* A15 Zr3Hg, wavelength: 633, thickness: 10: GGA-PBEsol yellowness b* 1, chroma C* 4, share of sunlight that a flat surface absorbs 32 %, transmittance of daylight through a film 10 nm thick 22 %, width of the hyperbolic range of photon energy 0.00 eV, contrast of the reflectance between polarisations at 633 nm 0 points
* TlTaSe2 (P63/mmc), wavelength: 633, thickness: 200: GGA-PBEsol yellowness b* 2, chroma C* 2, share of sunlight that a flat surface absorbs 57 %, transmittance of daylight through a film 200 nm thick 0.0 %, width of the hyperbolic range of photon energy 0.16 eV, contrast of the reflectance between polarisations at 633 nm 11 points
* Na2Sr2Tl (I4/mmm), wavelength: 633, thickness: 10: GGA-PBEsol yellowness b* 12, chroma C* 12, share of sunlight that a flat surface absorbs 30 %, transmittance of daylight through a film 10 nm thick 59 %, width of the hyperbolic range of photon energy 0.00 eV, contrast of the reflectance between polarisations at 633 nm 3 points
* BaNiBeP2 (I-4m2), wavelength: 800, thickness: 10: GGA-PBEsol yellowness b* 2, chroma C* 3, share of sunlight that a flat surface absorbs 53 %, transmittance of daylight through a film 10 nm thick 51 %, width of the hyperbolic range of photon energy 0.00 eV, contrast of the reflectance between polarisations at 800 nm 5 points